First-principles data

Calculations on cubic SrSc2O4 (space group No. 227) (at 300 K) with r2SCAN yield a cubic force at classical thermal amplitudes (% of harmonic) of 15, a percentage of the inverse lifetime of heat-carrying phonons due to four-phonon collisions of 4 and a percentage contribution of tunneling to thermal conductivity of 10.

With r2SCAN, we obtain for Sr2InGaS5 (space group Cmc21) a spontaneous polarization P_s of 35.7 μC cm⁻², an upper bound on the polarization switching barrier of 156 meV per atom, a polar double-well depth (upper bound) of 147 meV per atom, an upper bound on the ideal switching field of 71.8 MV/cm and an energy of the nonpolar reference structure relative to the polar phase of 147 meV per atom.

Calculations on hole transport in tetragonal SiSe2 (space group No. 140) with r2SCAN with spin–orbit coupling yield a maximum S²σ/τ at 300 K of 5.2 ×10¹⁰ W/(m K² s), a maximum S²σ/τ at 600 K of 16 ×10¹⁰ W/(m K² s) and a maximum S²σ/τ at 900 K of 27 ×10¹⁰ W/(m K² s).

Calculations on conduction-band electrons in cubic CdO (space group No. 216) with HSE06 with spin–orbit coupling yield a Seebeck coefficient S at T = 300 K and doping concentration 1e+18 cm⁻³ of -257 uV/K, a Seebeck coefficient S at T = 300 K and doping concentration 1e+19 cm⁻³ of -97 uV/K and a Seebeck coefficient S at T = 300 K and doping concentration 1e+20 cm⁻³ of -28 uV/K.